Computed values

- zinc metatitanate(100) surface (space group P-1), 9.9 Å film: DFT-HSE06 calculated VBM–CBM gap 4.99 eV; vs measured: bulk ZnTiO3 (R-3): band gap 3.1 eV
- In5Pt(100) surface (space group I4/mcm), 3.5 Å film: rev-vdW-DF2 calculated VBM–CBM gap 0.00 eV